Calculated properties

1. vacancy-ordered double perovskite cesium hexaiodotellurate: r2SCAN meta-GGA a 11.90 angstrom, D_calc 4.556 g/cm³, mean nearest-neighbour (NN) spacing 3.235 angstrom, shortest Te nearest-neighbour distance 2.957 angstrom, largest Te–ligand distance in the first coordination shell 2.957 angstrom [experiment: a = 11.72 Å (cubic), density = 4.83 g/cm³ (K2PtCl6 type, calculated from X-ray cell, X-ray powder diffraction)]
2. palladinite (palladium monoxide), P = 15 GPa: GGA-PBEsol a 2.923 angstrom, cell length c 5.347 angstrom, D_calc 8.900 g/cm³, mean nearest-neighbour (NN) spacing 1.981 angstrom, shortest O nearest-neighbour distance 1.981 angstrom, largest O–ligand distance in the first coordination shell 1.981 angstrom [experiment: PdO (tetragonal, P42/mmc) at ambient pressure: a = 3.043 Å, density = 8.22 g/cm³]